DFT results

| Formula | Space group | Case | Method | Remark | ¹⁴N nuclear quadrupole coupling constant [MHz] | ∫(ρ↑ − ρ↓) dV over the atom's Voronoi cell [electrons] |
|---|---|---|---|---|---|---|
| wurtzite gallium nitride | - | Co_Ga center, charge 0, spin 2, about Cs symmetry, nucleus: N with 3 Ga at 1.94 to 1.95 Å and 1 Co at 1.96 Å, 1.96 Å from the atom with the most spin, mean of 3 alike | r2SCAN on HSE06 geometries | - | -0.43 | 0.208 |
| cubic boron nitride | - | C_B center, charge 0, spin 1/2, about C3v symmetry, nucleus: N with 1 C at 1.46 Å and 3 B at 1.56 to 1.60 Å, 1.46 Å from the atom with the most spin, mean of 3 alike | r2SCAN on HSE06 geometries | this charge is never the stable one | 2.39 | 0.002 |
| beta-silicon nitride | - | C_i center, charge +3, spin 1/2, about Cs symmetry, nucleus: N with 3 Si at 1.72 to 1.75 Å, 2.61 Å from the atom with the most spin | r2SCAN on HSE06 geometries | - | -2.14 | 0.021 |
| disilicon dinitride oxide (Si2N2O) | Cmc2_1, No. 36 | H_i-P_Si complex, charge +1, spin 1/2, about C1 symmetry, nucleus: N with 3 Si at 1.71 to 1.74 Å, 2.54 Å from the atom with the most spin | r2SCAN on HSE06 geometries | this charge is never the stable one | -2.15 | 0.037 |
| 2H-aluminum nitride | - | As_N center, charge +2, spin 1, about Cs symmetry, nucleus: N with 4 Al at 1.85 to 1.90 Å, 3.02 Å from the atom with the most spin | r2SCAN on HSE06 geometries | - | 0.26 | 0.078 |
| theta-alumina | C2/m, No. 12 | N_O center, charge 0, spin 1/2, on the O site with 3 Al at a mean 1.79 Å, about Cs symmetry, nucleus: N with 3 Al at 1.82 to 1.91 Å, part of the defect and with the most spin | r2SCAN on HSE06 geometries | - | 5.54 | 0.839 |
| α-quartz silica | - | N_O center, charge +1, spin 1, about C1 symmetry, nucleus: N with 2 Si at 1.80 to 1.81 Å, part of the defect and with the most spin | r2SCAN on HSE06 geometries | HSE06, which gave the structure, may spread the hole too far | -4.27 | 1.703 |
| monoclinic hafnium oxide | P2_1/c, No. 14 | N_O-C_O complex, charge 0, spin 1/2, on the O site with 4 Hf at a mean 2.20 Å and the O site with 3 Hf at a mean 2.08 Å, about C1 symmetry, nucleus: N with 1 C at 1.46 Å and 4 Hf at 2.09 to 2.55 Å, part of the defect, 1.46 Å from the atom with the most spin | r2SCAN on HSE06 geometries | this charge is never the stable one | 2.76 | 0.150 |